compound, functional, remark, share of Sn atoms with coordination number 5 [%], share of Sn atoms with coordination number 6 [%], share of Sn atoms with coordination number 7 [%]
"amorphous oxide of indium and tin, metal atomic ratio 1:1", r2SCAN, a learned potential made the glass; not checked against measurements, 22, 76, 2